V3Fe5 (R32) by PET-OMat-S (machine-learned potential) -> lowest optical phonon at the zone centre (negative if imaginary) 141.6 cm⁻¹
GaAlB3N5 (R3m) by DFT-HSE06 -> lowest optical phonon at the zone centre (negative if imaginary) 131.0 cm⁻¹
CsCl-type LiPd, biaxially strained by +2% in the (111) plane by DFT-HSE06 -> lowest optical phonon at the zone centre (negative if imaginary) 334.2 cm⁻¹
Ba2LaRuO6 (P-1), at 4 GPa by DFT-HSE06 (remark: not the ground state) -> lowest optical phonon at the zone centre (negative if imaginary) 51.61 cm⁻¹
MgCd2HgS4 (I-42m) by PET-OMAD-S (machine-learned potential) -> lowest optical phonon at the zone centre (negative if imaginary) 42.32 cm⁻¹, mean lattice thermal conductivity at 300 K 2.632 W/(m K), lattice thermal conductivity across the c axis at 300 K 2.866 W/(m K), lattice thermal conductivity along the c axis at 300 K 2.165 W/(m K), mean lattice thermal conductivity at 300 K with a single isotope of each element 2.662 W/(m K)
Cu5Ge (Cmmm) by DFT-PBEsol -> lowest optical phonon at the zone centre (negative if imaginary) 131.4 cm⁻¹
V2In (I4/mmm), biaxially strained by -3% in the (001) plane by N12 -> lowest optical phonon at the zone centre (negative if imaginary) 155.1 cm⁻¹
SnGeSi (P-3m1) by DFT-HSE06 -> lowest optical phonon at the zone centre (negative if imaginary) 45.07 cm⁻¹